Calculated properties

1. Pd3PtW2 [Pmm2]: r2SCAN+SOC N(E) within ~0.2 eV of EF 0.515 states/eV per atom
2. Al3AsBi3Ga [P3m1], at the lattice parameters of GaAl3AsSb3: r2SCAN meta-GGA N(E) within ~0.2 eV of EF 0.047 states/eV per atom
3. MoRh3Al2 [P4/mmm]: HSE06 hybrid DFT N(E) within ~0.2 eV of EF 0.188 states/eV per atom, GH 146.0 GPa, polycrystalline Young's modulus (Hill) 366.3 GPa, stiffness matrix element C11 465.5 GPa, stiffness matrix element C12 118.1 GPa, stiffness matrix element C13 166.8 GPa
4. Sr2PdAgN [P4/mmm]: r2SCAN+SOC N(E) within ~0.2 eV of EF 0.483 states/eV per atom
5. CdGa3 [P4/mmm]: TM N(E) within ~0.2 eV of EF 0.351 states/eV per atom, average Fermi velocity 13.60 10⁵ m/s
6. Cu2SiSe3 [Imm2]: DFT-LDA N(E) within ~0.2 eV of EF 0.102 states/eV per atom
7. C5NbSi4 [I-4]: DFT (PBEsol) N(E) within ~0.2 eV of EF 0.346 states/eV per atom, GH 97.90 GPa, polycrystalline Young's modulus (Hill) 253.9 GPa, stiffness matrix element C11 302.0 GPa, stiffness matrix element C12 150.8 GPa, stiffness matrix element C13 163.7 GPa
8. Ge2Ru3 [P-3m1]: r2SCAN meta-GGA N(E) within ~0.2 eV of EF 1.190 states/eV per atom, polarization-averaged intraband plasma energy 6.189 eV, ħω_p,ab 6.545 eV, intraband plasma frequency ωp (E ∥ c) 5.407 eV, bulk resistivity × MFP, directional mean 6.092 10⁻¹⁶ Ω m², basal-plane resistivity scaling figure of merit (ρ0λ) 5.559 10⁻¹⁶ Ω m²